Compound  Case  Functional  Remark  log10 of the reactive sticking coefficient at 300 °C, neglecting site blocking by the layer
adsorbed SiH$_{2}$I$_{2}$ → adsorbed SiHI$_{2}$ + adsorbed H on Co/Si-terminated CoSi(100) bearing 0.6 iPr-dad ligands per nm²  1.56 nm² cell, iPr-dad: 1,4-diisopropyl-1,4-diazabutadiene  harmonic transition-state theory on rev-vdW-DF2  this method missed its lab check on clean surfaces' barriers  0.0